{"compound": "bare W(110)", "system": "surface W atom (bonded to 10 W, and to N and C of the adsorbate; 0.1 Å above the adsorbate-free surface's top heavy atom) beside reacted Zr(NMe2)4 (split into C8H23N4Zr (on W) and H (on W)), coverage 0.88 per nm²", "method": "r2SCAN on r2SCAN+rVV10 geometries", "remark": "other products may be lower", "ground-state partial charge on W from Bader analysis [e]": 0.28, "Bader charge of W with the core hole (hole charge included) [e]": -0.27}